Calculations on tetragonal Sr2Nb5O9(001)/cubic CdS(100) with r2SCAN+rVV10 yield a shortest interfacial contact distance of 2.30 angstrom and an interface dipole of -2.85 eV.
Calculations on Sn_Si at the WSi2(110)/Si(111) interface (1.95×10¹⁴ cm⁻²) with DFT (r2SCAN) (remark: the contact is strongly strained; an idealized interface; this method failed its lab check) yield an E_seg (from bulk Si) of -0.30 eV, an E_seg (relative to bulk WSi2) of -2.45 eV and an E(impurity in WSi2) − E(impurity in Si) of 2.15 eV.
Calculations on hexagonal MoSe2(0001)/tetragonal Si3Ge(110) [diamond structure (100)] with r2SCAN+rVV10 yield a work of separation W_sep of 0.27 J/m^2, a shortest interfacial contact distance of 2.54 angstrom and an interface dipole of -0.09 eV.
With r2SCAN+rVV10 with HSE06 band edges, we obtain for P63/mmc NiAs(10-10) on C2/c Ta2O5(100) (remark: this method failed a lab check: a barrier's change between two metals on one substrate) an electron injection barrier of 1.47 eV and a hole injection barrier of 3.21 eV.